Computed values

1. As4BGa3 (P-4m2, No. 115): r2SCAN computed energy gap 0.80 eV
2. Ag2AuS4TiTl (P-42m, No. 111): HSE06 average volume per atom 26.1 Å³/atom
3. Cs2F6NaZn (Fm-3m, No. 225): PET-MAD-S 1.6 (machine-learned potential) lowest zone-centre optic mode frequency (negative when imaginary) 78.91 1/cm
4. Mg3ZnN (Pm-3m): HSE06 computed energy gap 0.00 eV
5. AuGeBi (P3m1): PET-OMat-S (machine-learned potential) (remark: doubtful: it relaxed to a cell whose proportions differ from the given one's by over 8%; without LO-TO splitting) highest-frequency Γ mode without LO–TO splitting 160 1/cm
6. AuGaSSe (I2_12_12_1, No. 24): r2SCAN computed min. direct gap 0.657 eV
7. AlGaN2 (Pmmn, No. 59), -3% biaxial strain in the (100) plane, other dimensions held: MN12-SX computed energy gap 4.32 eV
8. GaInO3 (Cmc2_1, No. 36), +1.5% uniaxial strain along [100]: r2SCAN+D3(BJ) strain energy per atom 1.637 meV per atom, uniaxial tensile stress (negative in compression) 2.806 GPa
9. Ca2Sc2O5 (P4/mmm): SCAN+rVV10 formation energy from the elements -3.46 eV/atom
10. TaGeSi (P4/mmm): r2SCAN bulk resistivity at room temperature 11.0 μΩ-cm [expt.: TaGeSi (P6222): resistivity = 60 μΩ cm (298 K)]
11. Cs4SSe (R-3m, No. 166): r2SCAN one-third of the trace of the high-frequency dielectric tensor 3.288, n_avg (long-wavelength limit, mean over directions) 1.813, refractive index difference ne − no 0.001
12. PbS4Sn2Zn (Cm, No. 8), -3% biaxial strain in the (100) plane: r2SCAN (remark: without LO-TO splitting) highest-frequency Γ mode without LO–TO splitting 327 1/cm
13. AsNaSr (F-43m, No. 216): PBEsol (remark: doubtful) one-third of the trace of the high-frequency dielectric tensor 6.540, n_avg (long-wavelength limit, mean over directions) 2.557
14. O3SrTi (P2_1/m, No. 11): PBEsol formation energy from the elements -3.18 eV/atom [expt.: O3SrTi (Pm-3m): formation enthalpy = -398.9 kcal/mol]
15. Heusler Co2FeSi, +0.75% biaxial strain in the (001) plane: r2SCAN theoretical density 7.573 g cm⁻³, average nearest-neighbour interatomic distance 2.431 Å, shortest bond length from Si to its first coordination sphere 2.431 Å, longest Si bond length in the first coordination shell 2.431 Å, relative change in the (001) interplanar spacing -0.719 %
16. CaSnTe2 (R-3m): PBEsol bulk modulus B 43 GPa